First-principles data

1. orthorhombic SnS(100)/orthorhombic MgB$_7$(001) junction: r²SCAN+rVV10 interfacial work of separation 1.82 J/m2, shortest interfacial contact distance 1.91 Å, interface dipole (ID) 0.01 eV
2. orthorhombic Sn$_2$S$_3$(001)/monoclinic As$_2$S$_3$(010) junction: r²SCAN+rVV10 interfacial work of separation 0.24 J/m2, shortest interfacial contact distance 3.25 Å, interface dipole (ID) 0.09 eV
3. cubic KTaO$_3$(110)/orthorhombic Sr$_2$In$_2$O$_5$(100) junction: r²SCAN+rVV10 interfacial work of separation 1.35 J/m2, shortest interfacial contact distance 1.81 Å, interface dipole (ID) 0.06 eV
4. hexagonal AlN(0001)A/rhombohedral RbSmO$_2$(0001) junction: r²SCAN+rVV10 interfacial work of separation 0.55 J/m2, shortest interfacial contact distance 2.94 Å, interface dipole (ID) 1.28 eV
5. monoclinic Pd$_5$B$_2$(100)/tetragonal La$_2$Pd$_2$O$_5$(110) junction: r²SCAN+rVV10 (remark: this method failed a lab check: work of separation) interfacial work of separation 2.16 J/m2
6. P63/mmc MoS2(0001) on P-3m1 ZrS2(0001): r²SCAN+rVV10 interfacial work of separation 0.29 J/m2, shortest interfacial contact distance 3.36 Å, interface dipole (ID) -0.06 eV
7. fcc Pt(110)/cubic AlAs(110) junction: r²SCAN+rVV10 (remark: this method failed a lab check: work of separation) interfacial work of separation 3.13 J/m2
8. Cmcm LaRh(001) on I41/a SrZnF4(001): r²SCAN+rVV10 (remark: this method failed a lab check: work of separation) interfacial work of separation 1.29 J/m2
9. tetragonal HfO$_2$(001)/tetragonal SnF$_4$(001) junction: r²SCAN+rVV10 interfacial work of separation 1.18 J/m2, shortest interfacial contact distance 2.02 Å, interface dipole (ID) -1.77 eV
10. P63/mmc Ho(0001) on P-3m1 Ni2In3(01-11): r²SCAN+rVV10 interfacial work of separation 2.70 J/m2, shortest interfacial contact distance 2.63 Å, work function of Ho minus that of Ni$_2$In$_3$ -0.89 eV
11. Pd$_2$Si(10$\bar{1}$1)/Ni(001) interface: r²SCAN+rVV10 (remark: this method failed its lab check) interfacial work of separation 3.37 J/m2, work of adhesion W$_{ad}$ (at most 2γ_metal) 3.37 J/m2, θ$_c$ 81 °
12. orthorhombic AlGaN$_2$(100) [wurtzite (11-20)]/hexagonal CuAlO$_2$(11$\bar{2}$0) junction: r²SCAN+rVV10 interfacial work of separation 2.15 J/m2, shortest interfacial contact distance 1.86 Å, interface dipole (ID) 0.54 eV
13. tetragonal CuInSe$_2$(110)/zinc-blende BeTe(110) junction: r²SCAN+rVV10 interfacial work of separation 1.16 J/m2, shortest interfacial contact distance 2.21 Å, interfacial dipole step Δ$_{dip}$ 0.04 eV
14. Fm-3m LaSb(100) on P212121 GeF2(011): r²SCAN+rVV10 (remark: this method failed a lab check: work of separation) interfacial work of separation 0.74 J/m2
15. hexagonal WSe$_2$(0001)/orthorhombic Na$_2$S$_5$(110) junction: r²SCAN+rVV10 interfacial work of separation 0.20 J/m2, shortest interfacial contact distance 3.03 Å, interface dipole (ID) 0.21 eV
16. rhombohedral IrF$_3$(01$\bar{1}$2)/rhombohedral GaF$_3$(01$\bar{1}$2) junction: r²SCAN+rVV10 interfacial work of separation 2.26 J/m2, shortest interfacial contact distance 1.89 Å, interface dipole (ID) -0.59 eV